When the reaction CH3OH* → CH3* + OH* on Ru(0001) precovered with 5.9 O per nm² (1.02 nm² cell) is calculated with RPBE//rev-vdW-DF2, the ETS − EIS, with the adsorbed reactant as initial state is 2.07 eV, the transition-state energy relative to the separately adsorbed products is 1.74 eV, the transition-state energy referenced to the vapour-phase reactant is 1.76 eV and the ΔΔE_TS (covered − clean, each vs. gas phase) is 0.06 eV.
When C on O's site next to W on Hf's site in monoclinic HfO2 (P21/c) (charge +1, spin 1/2, on the O site with 4 Hf at a mean 2.20 Å, about C1 symmetry, nucleus: Hf with 6 O at 2.02 to 2.29 Å and 1 C at 2.33 Å, 2.33 Å from the atom with the most spin) is calculated with HSE06 (remark: hardly checked against measurements for such a metal; this charge is never the stable one; the isotropic part lacks core polarization), the isotropic hyperfine coupling constant of ¹⁷⁷Hf is 21.1 MHz and the ¹⁷⁷Hf dipolar HFC A_dip (A∥ = A_iso + 2A_dip) is 3.47 MHz.
When Rh_{W} in W₂C (P-31m) is calculated with r2SCAN, the Bader charge on Rh is -0.12 e, the Rh magnetic moment is 0 Bohr magnetons, the relaxation volume is -0.2 Å^3 and the closest Rh-C contact is 2.06 Å.
We ran HSE06 on Mg on Si's site next to interstitial K in alpha-quartz SiO2 (P3221) (charge 0, spin 1/2, about C1 symmetry, nucleus: Si with 4 O at 1.60 to 1.63 Å, 1.63 Å from the atom with the most spin) (remark: HSE06, which gave the structure, may spread the hole too far) and found that its local spin population from Voronoi analysis is -0.003 electrons, its net s-electron spin within the atom's projector augmented-wave sphere is -0.003 electrons, its atomic p spin population ρp (PAW sphere) is -0.006 electrons and its d-orbital spin population in the atom's PAW sphere is 0.002 electrons.
When wurtzite ZnO with cerium substituted on 4.17% of cation sites and a compensating cation-vacancy concentration of 4.17% of cation sites (stress-free, Zn₄₄Ce₂O₄₈ SQS supercell, one configuration) is calculated with r2SCAN+rVV10, the ECN of Zn is 4.0, the mean bond distance of Zn to its bonded neighbours is 1.965 Å, the ECN of Ce is 5.0, the mean bond distance of Ce to its bonded neighbours is 2.239 Å, the ECN of O is 3.8 and the mean bond distance of O to its bonded neighbours is 1.972 Å.
When Ba,Nb-codoped polar orthorhombic ZrO₂ (Pca2₁) with 6.25% Ba and 12.5% Nb on the cation sites (zero stress, single Zr₂₆Nb₄Ba₂O₆₄ SQS, single domain, axis 1 ∥ long axis, axis 3 ∥ P (fluorite reference)) is calculated with r2SCAN+rVV10 (remark: not checked against measurements), the elastic modulus C44 is 80 GPa, the elastic modulus C55 is 75 GPa and the elastic modulus C66 is 101 GPa.
When a freestanding 0.49 nm (111) film of ScAl (Pm-3m) (5-atomic-layer slab with two Al-terminated surfaces) is calculated with r2SCAN (remark: not checked against measurements; partly reconstructed from the ideal cut; magnetic here, unlike the bulk, perhaps spuriously), the energy ΔE above the bulk crystal at T = 0 K with Al metal as the reservoir for atoms in excess of stoichiometry is 0.802 eV per atom and the excess energy per unit nominal surface area at 0 K with metallic aluminum as the reference for surplus atoms is 1.63 J m-2.
We ran ωB97M-V//ωB97X-D3(BJ) on the gas-phase dissociation P(OH)(OiPr)2 → P(OiPr)2 + OH (remark: not checked against measurements) and found that its bond strength (BDE, 0 K) is 4.49 eV.
When the recoil ejection of O from the surface of clean Al(100) + 0.8 O/nm² (single trajectory, topmost O bonded to 3 Al atoms of the slab and given 9.129 eV of kinetic energy along the outward normal, 1.27 nm² supercell, T = 0 K) is calculated with r2SCAN molecular dynamics, the maximum attractive force on the departing O atom is 4.88 eV/Å, the height gained by the oxygen atom at the force maximum is 0.98 Å, the polar emission angle as the O comes clear of the surface is 15 deg, the in-plane Ek of the O recoil as it escapes the surface is 0.06 eV, the slab kinetic energy as the O atom clears the surface is 0.38 eV and the maximum displacement magnitude among slab atoms when the O recoil has just cleared the surface is 0.68 Å.
We ran PBEsol ΔSCF on r2SCAN+rVV10 geometries on a surface Co atom (bonded to H and 9 Co; level with the adsorbate-free surface's top heavy atom; one of 2 alike) beside the adsorbed product of the step H2O → OH* + H* (H2O dissociates at a bond to H) on clean Co(0001) surface (adsorbate coverage of 1.19 per nm²) (remark: the product may have lower forms; about the mean of a spin-split line) and found that its cobalt 2p3/2 core-electron binding energy shift (ΔCEBE) from the same level in the substrate is -0.19 eV.
When aluminum vacancy diffusion in IrAl (Pm-3m) (matrix self-diffusion) is calculated with optB86b-vdW on r2SCAN geometries (remark: not checked against measurements; an upper bound; activation energies built on it missed their lab check), the migration barrier in all three dimensions is 2.21 eV.
We ran RPBE on an isolated silver adatom on the (111) surface of nickel subjected to 1.5% tensile biaxial strain (remark: the same calculation in r2SCAN+rVV10 missed its lab check on metal adatoms) and found that its adsorption energy relative to the free atom (negative = bound) is -1.980 eV.
We ran PBEsol on r2SCAN geometries on Mg interstitial in a-Ru₈₀P₂₀ (inserted into the largest voids, then relaxed, average over sites) (remark: the same calculation in r2SCAN missed its lab check; a learned potential made the glass; other atoms move most in some hops; some hops end in hardly any well; single hops understate the barrier to diffusion) and found that its minimum single-hop barrier is 1.43 eV.
We ran RPBE + transition-state theory with a kT/h prefactor on a terminal O atom attached to only one Al near the a-Al₂O₃/monolayer MoS₂ heterointerface (0.9 Å into the amorphous Al2O3 from interface 2, total charge 0, reaction: O-H + H′2 → O-H′ + HH′) (remark: one path at one site in one model; not checked against measurements) and found that its log10(kf/s⁻¹) with zero-point energy correction at 125 °C is -10.4, its log10(kf/s⁻¹) with zero-point energy correction at 400 °C is -0.7, its log10 of the ZPE-corrected reverse rate constant in s⁻¹ at 125 °C is -10.4 and its log10 of the ZPE-corrected reverse rate constant in s⁻¹ at 400 °C is -0.6.
We ran r2SCAN on an O atom (bonded to 4 In; 3.49 Å from the defect) at an O vacancy (charge +2; the missing O was bonded to 2 In and 1 Ga; nearest metals Ga at 2.2 Å, In at 2.5 Å, Ga at 2.5 Å, In at 2.9 Å and In at 3.5 Å) in a-InGaO (In:Ga = 1:2) (remark: not checked against measurements; a learned potential made the glass; without the cell's charged background, about 0.2 eV higher per unit of positive charge; with the core hole its sign may differ) and found that its O 1s XPS binding energy shift (initial-state approximation) referenced to the mean of all O sites in the defect-free film is 0.11 eV and its initial-state ΔBE(O 1s) vs. the same atom without the defect is 0.18 eV.
When the dissociation of adsorbed SiH₂C(CH₃)(NCH₃)₂ into adsorbed SiHC(CH₃)(NCH₃)₂ and H on Ni/Si-terminated NiSi(010) (b < a < c setting) is calculated with r2SCAN+rVV10//rev-vdW-DF2 (remark: the same calculation in rev-vdW-DF2 missed its lab check), the ETS − EIS, with the adsorbed reactant as initial state is 0.54 eV.